First-principles data

| Formula | Symmetry | Theory | Remark | Ge2Sb2Te5–Ge2Bi2Te5 mixing energy (Cm endmembers as reference) [meV/atom] |
|---|---|---|---|---|
| Ge2BiSbTe5 | Cm | GGA-PBE | doubtful: it includes the strain energy of another functional's geometry | 0.600 |